First-principles data

At the r2SCAN meta-GGA level, hexagonal Si3BN5 (P-6) shows a calculated smallest direct band-gap energy Eg,dir of 4.34 eV.